{"compound": "WMoS4", "space_group": "Cm", "system": "sheet, 2 layers", "method": "PBE+D3(BJ)", "remark": "doubtful", "E_vac − E_CBM [eV]": 4.13}
{"compound": "zinc-blende AlAs", "space_group": "F-43m", "system": "(110) surface, 6.0 Å film", "method": "r2SCAN", "E_vac − E_CBM [eV]": 4.98, "experiment": "AlAs (F-43m): electron affinity 3.5 eV (300 K)"}
{"compound": "Al₂GaAs₃", "system": "(010) surface slab, ~12 Å slab cut parallel to {110} of the cubic parent structure, with P occupying the outermost As sites", "method": "revPBE", "E_vac − E_CBM [eV]": 4.08}
{"compound": "RbKCl2", "space_group": "P4/mmm", "system": "(110) surface, 12.5 Å film", "method": "PBEsol", "E_vac − E_CBM [eV]": 1.07}
{"compound": "MoSeTe", "space_group": "R3m", "system": "sheet, 3 layers", "method": "HSE06@PBE", "remark": "doubtful: the step to a band edge, which was taken from another method's bands, may not hold here", "E_vac − E_CBM [eV]": 4.79}
{"compound": "TiCrO4", "space_group": "Pmn21", "system": "(100) surface, 7.3 Å film", "method": "WC", "E_vac − E_CBM [eV]": 5.25}
{"compound": "monoclinic Sn₃HfSe₈", "space_group": "#10", "system": "freestanding sheet, 1L", "method": "r2SCAN", "E_vac − E_CBM [eV]": 5.79}
{"compound": "orthorhombic ordered InP₀.₈As₀.₂", "space_group": "#44", "system": "(100) slab, t_film = 8.5 Å", "method": "PBE0@PBE", "E_vac − E_CBM [eV]": 3.60}
{"compound": "CdI2-type HfSe₂", "system": "freestanding sheet, 2 ML", "method": "HSE06@PBE", "E_vac − E_CBM [eV]": 4.69}
{"compound": "triclinic As₂S₃", "space_group": "#2", "system": "freestanding sheet, 1L", "method": "LDA", "E_vac − E_CBM [eV]": 3.43}
{"compound": "rhombohedral ordered Ge₀.₂₅Si₀.₇₅", "space_group": "#160", "system": "(112̄0) slab, hydrogen-terminated film, 3.9 Å thick", "method": "PBE", "E_vac − E_CBM [eV]": 2.87}
{"compound": "Al2AsSb", "space_group": "R3m", "system": "(11-20) surface, 6.3 Å film", "method": "r2SCAN", "E_vac − E_CBM [eV]": 4.94}